First-principles data

compound & case & functional & remark & E_seg vs. substitutional solute in bulk Ir (E_seg < 0: segregation favored) [eV] \\
\hline
Sn at the Σ5 (210)[001] symmetric tilt grain boundary in fcc Ir & substituting for Ir 2.8 Å from the boundary plane, one solute atom per 0.83 nm² & r2SCAN meta-GGA & this method missed its lab check & -0.30 \\